DFT results

MgZn2S3 (space group Imm2, No. 44), (010)-oriented surface, t_film = 11.6 Å; HSE06; electron affinity: 3.35 eV
HfNb2Sb (space group Cmcm, No. 63); GGA-PBEsol; density of states within about 0.2 eV of the Fermi level: 0.710 states/eV per atom
Nb2Pt3 (space group Immm, No. 71); PET-MAD-S 1.6 (machine-learned potential); volume: 16.1 Å³/atom
Ni2Ag2In5Bi (space group P3m1, No. 156); HISS; calculated band gap: 0.00 eV
BeZnS2 (space group Pmc2_1, No. 26), (010)-oriented surface, t_film = 6.3 Å; LDA; calculated band gap: 3.02 eV
CaPdBN (space group P4/nmm, No. 129), (100)-oriented surface, t_film = 9.3 Å; r²SCAN+SOC (remark: doubtful: it includes the strain energy of another functional's geometry); surface energy: 1.34 J/m2
NbV6Mo2 (space group C2/m, No. 12), (001)-oriented surface, t_film = 8.7 Å; r²SCAN; mean distance to the nearest neighbour: 2.522 Å; distance between the film's outermost nuclei: 7.402 Å; shortest distance between two atoms: 2.473 Å
FrNa2Bi (space group Pmmn), (010) surface, 7.6 Å film; GGA-PBEsol; electron affinity: 2.57 eV
Sc2InAl3N6 (space group P-3m1, No. 164), B_{Al} (site 2 of 2), 1 out of 12; GGA-PBEsol; substitution energy: 4.16 eV
Zr6AuBi2 (space group P31m, No. 157), Au_{Zr}^{0} (11-fold site), cell size N_atoms = 27; BLYP; density of states within about 0.4 eV of the Fermi level: 0.867 states/eV per atom
W4C3Si (space group P6_3/mmc, No. 194); MACE-MPA-0 (machine-learned potential); elastic constant C44: 70.72 GPa; Poisson's ratio (Hill average): 0.368
FeCuBi2O6 (space group R3, No. 146); LDA+U (remark: not the ground state; doubtful); largest spin moment on one atom: 3.914 μB
β-zirconium monosilicide, In_{Si}, 1 out of 12; mBEEF; density of states within about 0.4 eV of the Fermi level: 0.325 states/eV per atom
cubic zirconium vanadate (space group Pa-3, No. 205), Br_{O} (next to 1 V), 1 out of 28; r²SCAN+D3(BJ)-ATM; net spin moment of the cell: 1 μB; largest spin moment on one atom: 0.668 μB
HfTiVSe6 (space group Cm, No. 8); HSE06+D3(BJ); density of states within about 0.2 eV of the Fermi level: 0.213 states/eV per atom; spin polarisation near the Fermi level: 21.98 %; largest spin moment on one atom: 1.728 μB
MgRuO4 (space group P2_1/c, No. 14), (001)-oriented surface, t_film = 5.0 Å; HSE12s; calculated band gap: 1.63 eV
In4AlAsSb4 (space group Imm2, No. 44), P_{Sb} (site 2 of 4), 1 out of 12; r²SCAN; lattice constant a: 4.485 Å; lattice constant b: 4.486 Å; lattice constant c: 31.73 Å; mean distance from the doped site to its 4 nearest neighbours: 2.595 Å; change in volume per atom: -2.088 %
Al2Co2Ni2CuAg (space group Cmmm, No. 65); HSE03 (remark: doubtful); energy of mixing from AlCoNiCu and AlCoNiAg in the Pmmm structure: 8.275 meV/atom
PbSnS2 (space group C2/m, No. 12), (010)-oriented surface, t_film = 4.1 Å; HSE06; ionization potential: 5.16 eV
NaCaP (space group F-43m), (110) surface, 14.2 Å film; HSE06; calculated band gap: 1.95 eV
Ru4Ir (space group P-6m2, No. 187), Pd_{Ru} (site 1 of 5), 12.5% Pd substitution; r²SCAN; density of states within about 0.4 eV of the Fermi level: 0.881 states/eV per atom
Y6AsP4Bi (space group C2/m); GGA-PBEsol; formation energy: -1.50 eV/atom
dicopper tin trisulfide (space group Imm2, No. 44), (010)-oriented surface, t_film = 5.7 Å; r²SCAN+SOC; electron affinity: 4.56 eV
IrRhGe4 (space group I4_1/amd, No. 141), (010)-oriented surface, t_film = 8.3 Å; GGA-PBEsol; work function: 4.73 eV